First-principles data

r2SCAN run on self-trapped-hole peroxide state (q = +2) in a-In-Ga-Zn-O with In:Ga:Zn = 1:1:2, on atoms within a few Å of an O site at the top of the valence band, originally bonded to Ga at 1.82 Å, Zn at 1.90 Å, Zn at 2.03 Å, Zn at 2.22 Å, Fermi level at the conduction band minimum, against the perfect film (remark: a learned potential made the glass; not checked against measurements, and a related check on crystals missed; one site in one model; the holes would rather be in the valence band) finished: formation energy (charge +2) = 3.17 eV
HISS run on N on O's site in amorphous In-Ga oxide (In:Ga = 1:1), at an O site originally bonded to Ga at 1.84 Å, Ga at 1.84 Å, In at 2.18 Å, Fermi level at the conduction band minimum, against ½N2 and ½O2 (remark: a learned potential made the glass; not checked against measurements, and a related check on crystals missed; one site in one model; includes a lasting rearrangement of the glass) finished: formation energy (charge +1) = 5.60 eV
RPBE//rev-vdW-DF2 run on Si-terminated hexagonal MoSi2(10-11) with adsorbed SiI2OH (remark: the same calculation in rev-vdW-DF2 missed its lab check) finished: formation energy (against H2O(g), SiH4(g), HI(g) and H2(g)) = -2.14 eV
r2SCAN run on an interstitial O2 molecule in amorphous In-Ga-Zn oxide (In:Ga:Zn = 2:3:1), at a site beside a void where it rests at charge 0 as a triplet O2 molecule, with O bonded to no metal, and O bonded to Zn at 2.21 Å, Fermi level at the conduction band minimum, against O2 gas (remark: a learned potential made the glass; not checked against measurements, and a related check on crystals missed; without dispersion; one site in one model) finished: formation energy (charge 0) = 1.38 eV, formation energy (charge -1) = 0.42 eV, formation energy (charge -2) = 0.05 eV
HISS run on oxygen vacancy near the a-HfO2/a-InGaZnO4 interface, 1.4 Å from interface 1 in a-InGaZnO4, coordinated by 1 Ga and 2 Zn, EF at the a-InGaZnO4 VBM, chemical potential referenced to O2 molecules (remark: one site in one model; includes a wider rearrangement of the stack; not converged with the cell's size; a lower structure may be missing; not checked against measurements) finished: formation energy (charge +2) = -5.60 eV
HSE06 run on F_O defect in amorphous InGaZnO4 with a low mass density of 4.75 g cm⁻³, where the host O had bonds of 1.83 Å to Ga and 2.10 and 2.21 Å to In, Fermi level at the bottom of the conduction band, with respect to 1/2 F2 and 1/2 O2 (remark: a learned potential made the glass; not checked against measurements; one site in one model; includes a lasting rearrangement of the glass) finished: formation energy (charge -1) = -0.03 eV
DD-PBE0 run on O at an interstitial site in amorphous In-Ga oxide (In:Ga = 1:2 at. ratio), site with a peroxide configuration at q = 0, O–Ga = 1.93 Å and O–In = 2.58 Å on one O, O–In = 2.09 and 2.22 Å on the other, EF at the CBM, referenced to ½O2 (remark: a learned potential made the glass; not checked against measurements, and a related check on crystals missed; a single hole may be bound too weakly; one site in one model) finished: formation energy (charge -1) = -0.16 eV
rev-vdW-DF2 run on Al(CH3CH(CH2)CH3)(acac) adsorbed on Al-terminated θ-CuAl2(001), acac: acetylacetonate (remark: this method missed its lab check) finished: formation energy (against Al(s), CH4(g), H2O(g) and H2(g)) = 4.19 eV
rev-vdW-DF2 run on C2H5 adsorbed on Co/Si-terminated CoSi(100) precovered with 15.4 Si per nm², 1.17 nm² cell (remark: this method missed its lab check on clean surfaces; the surface itself rearranges; the layer rearranges into a higher form than its reference, and a lower one may exist) finished: formation energy (against CH4(g) and H2(g)) = 0.34 eV, change in adsorption energy from the clean surface (positive if weaker) = -0.41 eV
r2SCAN run on interstitial carbon close to the interface of SiO2 with the (1-100) face of 4H-SiC, 0.2 Å into the 4H-SiC from interface 1, bonded to 1 C + 1 O at charge +2, bonded to 1 C + 1 O + 1 Si at charge -4, Fermi level at the VBM of 4H-SiC, against graphite (remark: one site in one model; includes a wider rearrangement of the stack; not converged with the cell's size; an unsure charge correction; its depth differs with its charge; not checked against measurements) finished: formation energy (charge -3) = 6.66 eV, formation energy (charge -4) = 9.63 eV
r2SCAN+rVV10//rev-vdW-DF2 run on SiH3SiH2 on the (0001) surface of ruthenium precovered with 11.8 silicon atoms per nm², A = 1.02 nm² (remark: the same calculation in rev-vdW-DF2 missed its lab check on clean surfaces; the surface itself rearranges; the layer rearranges into a lower form than its reference) finished: formation energy (against SiH4(g) and H2(g)) = -1.21 eV
r2SCAN run on interstitial F in amorphous In-Ga-Zn oxide (In:Ga:Zn = 1:1:4), at a site where it rests at charge -1 as a fluoride ion, with F bonded to Zn at 2.06 Å, In at 2.16 Å, Zn at 2.48 Å, Fermi level at the conduction band minimum, against ½F2 (remark: a learned potential made the glass; not checked against measurements; one site in one model) finished: formation energy (charge -1) = -3.38 eV
HSE06 run on oxygen vacancy near the a-Al2O3/a-InGa3Zn2O8 interface, interface 1, depth 6.3 Å into a-InGa3Zn2O8, CN(Ga) = 1, CN(In) = 2, CN(Zn) = 1, Fermi energy at the a-InGa3Zn2O8 VBM, molecular O2 as reference (remark: one site in one model; not checked against measurements) finished: formation energy (charge 0) = 3.30 eV
rev-vdW-DF2 run on IrOCp adsorbed on Ir(211) (remark: this method missed its lab check; some starts fell apart, so it may be short-lived) finished: formation energy (against Ir(s), CH4(g), H2O(g) and H2(g)) = 4.38 eV
HSE06 (relaxed in HSE06) run on N_O defect in a-In-Zn-O (In/Zn = 5/1), at an O site with original In–O bond lengths of 2.09, 2.10 and 2.16 Å, EF at the CBM, referenced to ½N2 and ½O2 (remark: a learned potential made the glass; not checked against measurements, and a related check on crystals missed; one site in one model; may include the glass's own relaxation) finished: formation energy (charge +1) = 4.71 eV, formation energy (charge 0) = 5.04 eV, formation energy (charge -1) = 4.28 eV
RPBE//rev-vdW-DF2 run on cyclo-C(CH2CH3)CH2CH2CH2CH2_ads at the Rh(111) surface (remark: the same calculation in rev-vdW-DF2 missed its lab check) finished: formation energy (against CH4(g) and H2(g)) = 7.04 eV
optB88-vdW//rev-vdW-DF2 run on Al(C2H5)Cl adsorbed on Al-terminated RuAl(100) (remark: the same calculation in rev-vdW-DF2 missed its lab check) finished: formation energy (against Al(s), CH4(g), HCl(g) and H2(g)) = -0.83 eV
HSE06 run on interstitial H in amorphous In-Ga-Zn-O with an In:Ga:Zn atomic ratio of 1:3:2, mean over 4 sites with 1 In + 1 Ga + 1 Zn around the hydroxyl's O, Fermi level at the conduction band minimum, against ½H2 (remark: a learned potential made the glass; not checked against measurements) finished: formation energy (charge +1) = -0.15 eV
HSE06 run on O at an interstitial site in amorphous In-Ga oxide (In:Ga = 3:1 at. ratio), peroxide configuration when the defect charge is 0, one O coordinated to In at 2.12 and 2.24 Å, the other to In at 2.20 and 2.28 Å, Fermi energy at the conduction band edge, relative to ½O2 (remark: a learned potential made the glass; not checked against measurements, and a related check on crystals missed; one site in one model) finished: formation energy (charge 0) = 0.99 eV, formation energy (charge -2) = 0.03 eV
rev-vdW-DF2 run on CH3N(C)CHCH2 on the Al/Co-terminated (110) surface of CoAl (remark: this method missed its lab check) finished: formation energy (against CH4(g), NH3(g) and H2(g)) = 3.87 eV
r2SCAN+rVV10//rev-vdW-DF2 run on Ti(N(CH3)2)3Cp adsorbed on Si-terminated TiSi(210) (axes b < c < a) (remark: the same calculation in rev-vdW-DF2 missed its lab check) finished: formation energy (against Ti(N(CH3)2)3Cp(g)) = -1.27 eV, formation energy (against Ti(s), CH4(g), NH3(g) and H2(g)) = 9.39 eV
r2SCAN+rVV10//rev-vdW-DF2 run on SiCl2N(C(CH3)(NCH(CH3)2))(CH(CH3)2) adsorbed on Ni-terminated δ-Ni2Si(100) (axes b < a < c) (remark: the same calculation in rev-vdW-DF2 missed its lab check) finished: formation energy (against CH4(g), NH3(g), SiH4(g), HCl(g) and H2(g)) = 2.76 eV
HISS run on H_O (one H on an O site) in amorphous In-Ga-Zn oxide with In:Ga:Zn = 3:2:1, mean over sites, Fermi level at the conduction band minimum, against ½O2 and ½H2 (remark: a learned potential made the glass; not checked against measurements) finished: formation energy (charge +1) = 3.70 eV
r2SCAN+rVV10//rev-vdW-DF2 run on Al(N(CH3)2)3Cl adsorbed on the Al/Ir-terminated IrAl(110) surface (remark: the same calculation in rev-vdW-DF2 missed its lab check) finished: formation energy (against Al(s), CH4(g), NH3(g), HCl(g) and H2(g)) = 1.45 eV